{"compound": "SrBaSeTe", "space_group": "R3m", "method": "MS2", "calculated band gap [eV]": 2.00}
{"compound": "NbCd3", "space_group": "Pm-3m", "method": "optPBE-vdW", "remark": "without LO-TO splitting", "top zone-centre optical mode [cm-1]": 175}